Calculated properties

When a neutral arsenic vacancy (VAs) (site 4 of 4) in GaAl₆As₇ (I4̄m2) (vs. pure elements, 28 atoms/cell) is calculated with LDA (remark: doubtful: it includes the strain energy of another functional's geometry), the defect formation energy is 3.8 eV.

We ran r2SCAN+rVV10 on a neutral nickel-on-aluminum antisite defect (NiAl) in Ni₄Cu₃Al (Pmm2) (vs. pure elements, 32 atoms/cell) and found that its defect formation energy is 0.9 eV.

When a neutral arsenic-on-phosphorus antisite defect (AsP) in Ga₄NPAs₂ (P4̄m2) (vs. pure elements, 32 atoms/cell) is calculated with HSE06, the defect formation energy is 0.2 eV.

When a neutral Ge vacancy (3-fold site) in a sheet of Ge2O3 (30-atom cell, Ge-rich) is calculated with HSE06, the defect formation energy is 3.4 eV.

When a neutral oxygen vacancy (VO) in Ca₂BiO₄ (Fd3̄m) (vs. pure elements, 56 atoms/cell) is calculated with MACE-MPA-0 (machine-learned potential), the defect formation energy is 1.3 eV.

We ran r2SCAN on a neutral zirconium vacancy (VZr) (site 1 of 2) in Zr₈ZnN₄ (P1̄) (vs. pure elements, 26 atoms/cell) and found that its defect formation energy is 3.3 eV.

We ran HSE06 on a neutral Ti interstitial in Ti3Bi (C2) (32-atom cell, Ti-rich) (remark: doubtful: it includes the strain energy of another functional's geometry) and found that its defect formation energy is 1.9 eV.

We ran r2SCAN on a neutral native copper interstitial (Cuᵢ) in Ca₂CuZn₄Ge₃ (P4̄m2) (vs. pure elements, 30 atoms/cell) and found that its defect formation energy is 1.1 eV.

We ran PBEsol on a neutral antimony vacancy (VSb) (next to 1 Au, 1 Co and 2 Sb) in Co₃AuSb₁₂ (R3̄) (vs. pure elements, 32 atoms/cell) and found that its defect formation energy is 1.8 eV.

When a neutral Co vacancy in C15 ZrCo2 (Fd-3m) (24-atom cell, Co-rich) is calculated with r2SCAN, the defect formation energy is 2.2 eV.

When a neutral Au-on-Sc antisite in Sc2AuAl3 (R-3m) (24-atom cell, from the pure elements) is calculated with r2SCAN, the defect formation energy is 1.3 eV.

We ran SOGGA on neutral nitrogen in an interstitial position (Nᵢ) in hollandite-type KCr₄O₈ (vs. pure elements, 26 atoms/cell) (remark: doubtful: it includes the strain energy of another functional's geometry) and found that its defect formation energy is 3.1 eV.

We ran r2SCAN on a neutral Hf vacancy (site 2 of 4) in Hf4NbC2N3 (Cm) (30-atom cell, from the pure elements) and found that its defect formation energy is 3.7 eV.

We ran PBEsol on a neutral In vacancy (site 1 of 2) in FeRh4ZnIn2 (P4/mmm) (32-atom cell, from the pure elements) and found that its defect formation energy is 3.2 eV.

We ran WC on a neutral niobium-on-titanium antisite defect (NbTi) (site 2 of 2) in Ti₂HfNb₂C₅ (R3m) (vs. pure elements, 40 atoms/cell) (remark: doubtful: it includes the strain energy of another functional's geometry) and found that its defect formation energy is 0.4 eV.

When a neutral cobalt vacancy (VCo) (next to 12 Co) in Co₄Cu (I4/mmm) (25-atom cell, Cu-rich growth conditions) is calculated with vdW-DF-cx (remark: doubtful: it includes the strain energy of another functional's geometry), the defect formation energy is 2.3 eV.